DFT results

## 4H-SiC (P63mc), complex formed by a substitutional Sc impurity at the Si site and a substitutional vanadium impurity at the Si site, on the quasi-cubic site of Si and the quasi-cubic site of Si, net spin 1 μB at charge +1 and 0 μB at charge 0, in a metastable form at charge 0
HISS results
remark: this method missed its lab check
ε(+/0) − Ev: 0.32 eV
Ec − ε(+/0): 3.36 eV

## ceria (CeO2) (Fm-3m), Au on Ce's site
DD-RSH-CAM results
remark: spin-orbit coupling matters here, and is left out; less sure for a partly filled d or f shell; r2SCAN misplaces the host's 4f levels; a lower state may be missing
ε(-/3-) − Ev: 3.31 eV
Ec − ε(-/3-): 1.83 eV

## cristobalite-like GeSe2 (I-42d), substitutional Be impurity at the Ge site
DFT-HSE06 results
remark: the host's gap may be too narrow
ε(0/2-) − Ev: 1.12 eV
Ec − ε(0/2-): 1.33 eV

## MgZnSe2 (P-4m2), interstitial Li, an ordered alloy
HSE06 + a hydrogenic model with r2SCAN's band mass results
remark: a lower state may be missing; the host's gap may be too narrow; this method missed its lab check
ε(+/0) − Ev: 2.90 eV
Ec − ε(+/0): 0.04 eV

## Si2N2O (Cmc21), O on N's site, net spin 1 μB at charge 0 and 0 μB at charge -1, in a metastable form at charge -1
DFT-HSE06 results
remark: one charge is never the lowest (negative U)
ε(0/-) − Ev: 4.45 eV
Ec − ε(0/-): 2.14 eV

## monoclinic ZrO2, C at an interstitial site, net spin 1 μB at charge -1 and 0 μB at charge -2, in a metastable form at charge -2
DFT-r2SCAN results
remark: one charge is never the lowest (negative U); this method missed its lab check
ε(-/2-) − Ev: 2.97 eV
Ec − ε(-/2-): 1.18 eV

## cubic BP, substitutional Pd impurity at the B site
DD-RSH-CAM results
remark: less sure for a partly filled d or f shell
ε(+/0) − Ev: 0.78 eV
Ec − ε(+/0): 1.18 eV
ε(0/-) − Ev: 1.44 eV
Ec − ε(0/-): 0.51 eV

## alpha-Al2O3 (R-3c), C on Al's site next to Ga on Al's site, in its lowest form at each charge
DFT-HSE06 results
remark: not checked against measurements
ε(2+/+) − Ev: 0.65 eV
pressure coefficient of ε(+2/+1) − EV: -9 meV/GPa
pressure coefficient of EC − ε(+2/+1): 60 meV/GPa

## anatase TiO2, substitutional Fe impurity at the Ti site, net spin 4 μB at charge +2 and 3 μB at charge +1
DD-r2SCAN results
remark: the same atoms are lower as another defect; the spin is unsure; the host itself traps this carrier about as well
ε(2+/+) − Ev: 0.93 eV
Ec − ε(2+/+): 3.04 eV

## Al4Sb3As (P-43m), substitutional Co impurity at the Al site, an ordered alloy
DD-RSH-CAM results
remark: not converged with the cell's size; spin-orbit coupling matters here, and is left out; less sure for a partly filled d or f shell; this method missed its lab check
ε(0/-) − Ev: 0.07 eV
Ec − ε(0/-): 1.40 eV

## HfO2 (P42/nmc), substitutional Ir impurity at the Hf site
r2SCAN with HSE06 band edges results
remark: spin-orbit coupling matters here, and is left out; less sure for a partly filled d or f shell; an unsure finite-size correction; the host's gap may be too narrow
ε(7+/6+) − Ev: 0.97 eV
Ec − ε(7+/6+): 5.40 eV

## AlGaSb2 (P-4m2), substitutional Ba impurity at the Ga site, an ordered alloy
DD-RSH-CAM results
remark: spin-orbit coupling matters here, and is left out; may be too deep; this method missed its lab check
ε(0/-) − Ev: 0.37 eV
Ec − ε(0/-): 0.79 eV